Calculated properties

[r²SCAN + SOC] vanadium monoxide (VO) in Pmmn, #59: orbital moments (spins along a, V) = -0.023 μB, orbital moments (spins along b, V) = -0.024 μB